Simulation summary

At the MACE-MPA-0+D3(BJ) (machine-learned potential) level, a neutral V_Bi center in demicheleite-(I) (bismuth sulfoiodide) (24-site supercell, all Δμ = 0 relative to the elemental phases) shows a ΔE_f of 2.83 eV.

At the DFT-PBEsol level, a neutral Ta vacancy in Ta2MoRh9 in P4/mmm (48-atom cell, from the pure elements) shows a ΔE_f of 4.26 eV.

According to SOGGA11, a neutral As-on-Sb antisite (site 3 of 3) in InGa3AsSb3 in Pmm2 (32-atom cell, from the pure elements) (remark: doubtful: it includes the strain energy of another functional's geometry) has a ΔE_f of -0.42 eV.

According to MACE-MPA-0 (machine-learned potential), a neutral Sr vacancy in SrRhGa6 in P4/mmm (32-atom cell, from the pure elements) has a ΔE_f of 2.69 eV.

According to r2SCAN+D3(BJ)-ATM, a neutral Cu-on-Zn antisite in Mg3Cu2Zn2P4 in P-3m1 (33-atom cell, from the pure elements) has a ΔE_f of 0.00 eV.

According to AM05, a neutral V_Se center in CuAl2Se4 in P-42m, No. 111 (28-site supercell, all Δμ = 0 relative to the elemental phases) (remark: doubtful: it includes the strain energy of another functional's geometry) has a ΔE_f of 1.48 eV.

At the DFT-PBEsol level, a neutral V_P center (next to 3 Ga and 1 In) in InGa5P3As3 in Pmm2, No. 25 (24-site supercell, all Δμ = 0 relative to the elemental phases) shows a ΔE_f of 2.79 eV.

At the DFT (r2SCAN) level, a neutral V_In center (site 4 of 6) in In6AlSb7 in P1, No. 1 (28-site supercell, all Δμ = 0 relative to the elemental phases) (remark: doubtful) shows a ΔE_f of 2.81 eV.

According to DFT-PBEsol, a neutral Ti_Ga center (next to 1 Hf and 8 Ti) in HfTi3Ga2 in Pmc21, No. 26 (24-site supercell, all Δμ = 0 relative to the elemental phases) has a ΔE_f of 1.74 eV.

At the r2SCAN+D3(BJ) level, a neutral V_Ti center in TiTaNb2C3 in R3m, No. 160 (28-site supercell, all Δμ = 0 relative to the elemental phases) shows a ΔE_f of 6.92 eV.

According to PET-OMAD-S (machine-learned potential), a neutral Lu vacancy (5-fold site) in Lu4B3C4 in P2/m (44-atom cell, from the pure elements) has a ΔE_f of 5.45 eV.

According to DFT-PBEsol, a neutral V_Ge center (9-fold site) in Y2Sc4Ge3O2 in I4/mmm, No. 139 (33-site supercell, all Δμ = 0 relative to the elemental phases) has a ΔE_f of 3.41 eV.

At the MACE-MPA-0 (machine-learned potential) level, a neutral Ta vacancy in TaV2Si6 in C222 (36-atom cell, from the pure elements) shows a ΔE_f of 3.29 eV.

According to PET-OMat-S (machine-learned potential), a neutral As_Al center (site 5 of 5) in Al5As3Sb2 in R3m, No. 160 (40-site supercell, all Δμ = 0 relative to the elemental phases) has a ΔE_f of 1.66 eV.

According to hybrid DFT (HSE06), a neutral V_As center (next to 2 B and 2 Ga) in Ga3B2As5 in Imm2, No. 44 (50-site supercell, all Δμ = 0 relative to the elemental phases) (remark: doubtful: it includes the strain energy of another functional's geometry) has a ΔE_f of 3.34 eV.

At the r2SCAN+D3(BJ)-ATM level, a neutral V_Li center in Rb2LiAlH6 in P-3m1, No. 164 (60-site supercell, all Δμ = 0 relative to the elemental phases) (remark: doubtful: it includes the strain energy of another functional's geometry) shows a ΔE_f of 3.21 eV.

At the MACE-MPA-0 (machine-learned potential) level, a neutral V_Ir center (site 1 of 2) in RuIr2Co in I-4m2, No. 119 (32-site supercell, all Δμ = 0 relative to the elemental phases) shows a ΔE_f of 2.63 eV.

According to TM, a neutral Si_B center (9-fold site) in Fe6B2Si in Immm, No. 71 (36-site supercell, all Δμ = 0 relative to the elemental phases) (remark: doubtful: it includes the strain energy of another functional's geometry) has a ΔE_f of 1.65 eV.

At the DFT (r2SCAN) level, a neutral V_Bi center (site 1 of 2) in Sr8ZnBi5 in I-4, No. 82 (28-site supercell, all Δμ = 0 relative to the elemental phases) shows a ΔE_f of 2.68 eV.

According to hybrid DFT (HSE06), a neutral V_In center (site 1 of 2) in In3GaN4 in P-4m2, No. 115 (32-site supercell, all Δμ = 0 relative to the elemental phases) (remark: doubtful: it includes the strain energy of another functional's geometry) has a ΔE_f of 6.15 eV.

According to DFT-PBEsol, a neutral Pd vacancy (site 3 of 3) in Pt2Pd5Al in Pbam (32-atom cell, from the pure elements) has a ΔE_f of 1.49 eV.

At the OFR2 level, a neutral Mg_Cu center (site 2 of 2) in MgCu6Al in P-6m2, No. 187 (24-site supercell, all Δμ = 0 relative to the elemental phases) (remark: doubtful: it includes the strain energy of another functional's geometry) shows a ΔE_f of 0.46 eV.

According to r2SCAN+D3(BJ), a neutral O_i center in Ta2Se3Te in P-6m2, No. 187 (36-site supercell, all Δμ = 0 relative to the elemental phases) (remark: doubtful: the cells may differ in a second way, such as a distortion that only some of them made, so their differences needn't come from the stated change) has a ΔE_f of -2.37 eV.

At the DFT (r2SCAN) level, a neutral Zn_i center in MgZn2SeTe2 in P3m1, No. 156 (24-site supercell, all Δμ = 0 relative to the elemental phases) shows a ΔE_f of 2.34 eV.

According to PET-OMAD-S (machine-learned potential), a neutral V_Mo center (site 1 of 2) in WMo2AlN4 in P3m1, No. 156 (32-site supercell, all Δμ = 0 relative to the elemental phases) has a ΔE_f of 1.40 eV.

At the DFT-PBEsol level, a neutral Y-on-Mg antisite in MgYHgTl in F-43m (32-atom cell, from the pure elements) shows a ΔE_f of -0.05 eV.

According to hybrid DFT (HSE06), a neutral B_i center in Ti2B3 in Cmcm, No. 63 (50-atom cell, B-rich growth conditions) (remark: doubtful: it includes the strain energy of another functional's geometry) has a ΔE_f of 2.74 eV.

According to DFT-PBEsol, a neutral V_Ag center in a sheet of AgBrCl (36-site supercell, all Δμ = 0 relative to the elemental phases) has a ΔE_f of 1.38 eV.

At the hybrid DFT (HSE06) level, a neutral C interstitial in YNiP in P63/mmc (36-atom cell, from the pure elements) (remark: doubtful: it includes the strain energy of another functional's geometry) shows a ΔE_f of 2.32 eV.

According to hybrid DFT (HSE06), a neutral v_V center (site 1 of 5) in V12MnAl3 in Pmmm, No. 47 (32-site supercell, all Δμ = 0 relative to the elemental phases) (remark: doubtful: it includes the strain energy of another functional's geometry) has a ΔE_f of 3.09 eV.

At the PET-OMAD-S (machine-learned potential) level, a neutral V_Mo center (site 1 of 4) in Zr4Mo4CN7 in Pm, No. 6 (32-site supercell, all Δμ = 0 relative to the elemental phases) shows a ΔE_f of 1.19 eV.

According to hybrid DFT (HSE06), a neutral S vacancy (site 1 of 2) in KAuHgS2 in P-1 (30-atom cell, from the pure elements) (remark: doubtful: it includes the strain energy of another functional's geometry) has a ΔE_f of 1.41 eV.